DFT results

r2SCAN+rVV10 gives CsCdSnCl5 [No. 15] a field gradient Vzz (Sn) of -9.37 ×10²¹ V/m² and a field gradient's asymmetry (Sn) of 0.19.